Crystal, Symmetry, Theory, Result
Ga1 Os1, Pm-3m, r2SCAN meta-GGA, bulk modulus 259 GPa
magnesium antimonate, P42/mnm, r²SCAN with independent particles and HSE06's gap, Abbe number 36.6; spread of the onset of absorption between polarisations 0.86 eV; electronic permittivity by independent particles 3.58; limiting solar efficiency of a film 500 nm thick 0.1 %; absorption coefficient at 589 nm 0.00 per μm
Ba1 Ca2 Mg1 O8 Si2, P-3, r2SCAN meta-GGA, net magnetic moment 0.00 μB/atom
Co2 Er3 Ge4, C2/m, r2SCAN meta-GGA, bulk modulus 103 GPa